Calculated properties

Calculations on Ti$_{3}$Mo$_{2}$Tc$_{2}$ intermetallic (#166) with r²SCAN yield a magnetic moment per atom of 0.00 μB/atom. Calculations on Na$_{8}$Si(SO$_{4}$)$_{6}$ (#147) with r2SCAN+rVV10 yield a magnetic moment per atom of 0.00 μB/atom. Calculations on RhPdGa$_{2}$ intermetallic (#123) with r²SCAN yield a magnetic moment per atom of 0.00 μB/atom. With r²SCAN, we obtain for ThIrGe (P63/mmc) a magnetic moment per atom of 0.00 μB/atom. With r²SCAN, we obtain for chalcopyrite InGaP$_{2}$ a magnetic moment per atom of 0.00 μB/atom. With HSE, we obtain for lanthanum zinc nitride (LaZn$_{3}$N$_{3}$) (#194) a magnetic moment per atom of 0.00 μB/atom. Calculations on Na$_{2}$Zr$_{9}$C$_{6}$O$_{6}$ (#12) with r²SCAN yield a magnetic moment per atom of 0.00 μB/atom. With r²SCAN, we obtain for protactinium tin oxide (Pa$_{2}$SnO$_{6}$) (#15) a magnetic moment per atom of 0.00 μB/atom. Calculations on scandium titanium carbide (Sc$_{8}$Ti$_{13}$C$_{19}$) (#143) with r²SCAN (remark: the magnetic order is undecided) yield a magnetic moment per atom of 0.02 μB/atom. With r²SCAN, we obtain for Ra$_{5}$Ag$_{10}$HfGe$_{4}$S$_{20}$ (#23) a magnetic moment per atom of 0.00 μB/atom. With LDA, we obtain for Pd7In (Fm-3m) a magnetic moment per atom of 0.00 μB/atom. With HSE, we obtain for alpha-Sr$_{3}$(PO$_{4}$)$_{2}$ (#166) a magnetic moment per atom of 0.00 μB/atom. Calculations on BaBeH2F2 (Pnma) with r2SCAN0 yield a magnetic moment per atom of 0.00 μB/atom. With r2SCAN+rVV10, we obtain for aluminum iridium sulfide (Al$_{3}$IrS$_{6}$) (#9) a magnetic moment per atom of 0.00 μB/atom. With r2SCAN+rVV10, we obtain for gallium aluminum antimonide (Ga$_{6}$Al$_{7}$Sb$_{13}$) (#146) a magnetic moment per atom of 0.00 μB/atom. Calculations on Sr$_{2}$Mo$_{6}$O(OH)$_{2}$S$_{5}$ (#11) with GGA-PBEsol yield a magnetic moment per atom of 0.00 μB/atom. Calculations on Li2Sb(AsF6)F6 (R-3) with r2SCAN+rVV10 yield a magnetic moment per atom of 0.00 μB/atom. With HSE, we obtain for InAl4N5 (I-4) a magnetic moment per atom of 0.00 μB/atom. Calculations on vanadium gallium boride (V$_{2}$GaB$_{2}$) (#65) with GGA-PBEsol yield a magnetic moment per atom of 0.00 μB/atom. With r²SCAN, we obtain for lead titanium oxide (PbTi$_{2}$O$_{6}$) (#12) a magnetic moment per atom of 0.00 μB/atom. With GGA-PBEsol, we obtain for cesium rhodium aluminum telluride (CsRh$_{10}$Al$_{8}$Te$_{2}$) (#123) a magnetic moment per atom of 0.00 μB/atom. Calculations on cesium magnesium bromide (Cs$_{2}$MgBr$_{4}$) (#139) with r²SCAN yield a magnetic moment per atom of 0.00 μB/atom. With PBE0, we obtain for rubidium vanadium oxide (RbV$_{4}$O$_{10}$) (#2) (remark: the magnetic order is undecided) a magnetic moment per atom of 0.00 μB/atom. Calculations on Y$_{2}$Zr$_{7}$O$_{2}$N$_{8}$ (#166) with r²SCAN yield a magnetic moment per atom of 0.00 μB/atom.